With MACE-MPA-0 (machine-learned potential), we obtain for Ti3Al5 (space group Pmmm) an atomic volume of 16 Å³/atom.